[DFT (PBEsol)] NbTiGeSi3 (space group C2, No. 5): electrical resistivity at 300 K = 12 uOhm cm
[r2SCAN+D4] InGa3As4 (space group Pmm2, No. 25), +0.5% biaxial strain in the (010) plane: V/N = 24 A^3/atom